With GGA-PBEsol, we obtain for YTi2Al6 (P6/mmm) a mean atomic volume of 17 Å^3/atom.
Calculations on CaLa2SnO6 (R3) with r²SCAN yield a frequency of the lowest Γ-point optical mode (negative values denote imaginary frequencies) of 80.53 cm^-1, a one-third of the trace of the high-frequency dielectric tensor of 4.139, a direction-averaged n(0) of 2.034 and a birefringence (ne − no) of -0.077.
With PBEsol on HSE06 bands with spin–orbit coupling, we obtain for cubic HfAuIn (F-43m) (biaxially strained by -1% in the (001) plane) a μn (directional avg., T = 300 K) of 429.0 cm²/Vs, a directionally averaged electron mobility in the plane of the applied strain at T = 300 K of 396.3 cm²/Vs, an electron mobility μe normal to the strain plane at 300 K of 494.5 cm²/Vs, a one-third of the trace of the hole mobility tensor at 300 K of 96.42 cm²/Vs, an average hole mobility in the strained plane at 300 K of 101.7 cm²/Vs and a hole mobility perpendicular to the strained plane at 300 K of 85.80 cm²/Vs.
Calculations on GeCl4 (C2/c) (at 3 GPa) with r²SCAN+D3(BJ) (remark: without LO-TO splitting) yield a highest phonon wavenumber at q = 0 (without LO–TO splitting) of 465 cm^-1.
With SCAN+rVV10, we obtain for tetragonal LaTi2InC (P4/mmm) a mean atomic volume of 20 Å^3/atom.
With GGA-PBEsol, we obtain for Ru5Ni (P-6m2) an elastic stiffness coefficient c33 of 606.1 GPa, an elastic stiffness coefficient c44 of 152.4 GPa, a free-carrier plasma energy averaged over all directions of 7.071 eV, an in-plane Drude plasma frequency of 7.557 eV, a Drude plasma energy ħω_p along the c axis of 5.983 eV and a mean ρ0 × λ over crystal directions of 5.509 10⁻¹⁶ Ω m².
With HSE, we obtain for rhombohedral CsRb2TlCl6 (R3) a frequency of the lowest Γ-point optical mode (negative values denote imaginary frequencies) of 38.66 cm^-1.
With DD-r²SCANH, we obtain for α-CaF2 (sheared by +2.25% between the [110] and [001] axes) a computed Eg of 12.8 eV. Experiment gives unstrained CaF2 (Fm-3m) a band gap of 12.0 eV (approximate value).
Calculations on wurtzite MgTe (P63mc) (+3% shear strain between [11-20] and [0001]) with r²SCAN yield a mean nearest-neighbour (NN) spacing of 2.793 Å, a minimum first-shell distance around Te of 2.793 Å and a longest center-to-vertex distance in the Te coordination polyhedron of 2.804 Å.
Calculations on monoclinic CsKH2S2 (Pm) (biaxially strained by -2% in the (100) plane) with r²SCAN+SOC yield a mean atomic volume of 27 Å^3/atom.
With HSE, we obtain for orthorhombic Rb2PdSSe (Imm2) a computed Eg of 2.1 eV.
With HSE, we obtain for hexagonal RhZn2Al6 (P-62m) an E_f of -0.3 eV atom⁻¹.
With vdW-DF-C09, we obtain for monoclinic PtSBr2 (P21/m) a frequency of the lowest Γ-point optical mode (negative values denote imaginary frequencies) of 57.67 cm^-1.
With rigid-ion Morse (force field), we obtain for cubic SrCaSc4O8 (F-43m) (biaxially strained by +0.75% in the (110) plane) a mean atomic volume of 14 Å^3/atom.
Calculations on tetragonal TiSiC2 (P-4m2) (-1.5% uniaxial strain parallel to [110]) with GGA-PBEsol yield a mean atomic volume of 12 Å^3/atom.
Calculations on rhombohedral ZnHfN2 (R-3m) with r²SCAN yield a lattice constant a of 3.316 Å, a unit cell dimension c of 17.29 Å, a mass density of 8.227 g/cm^3 and a mean nearest-neighbour (NN) spacing of 1.906 Å.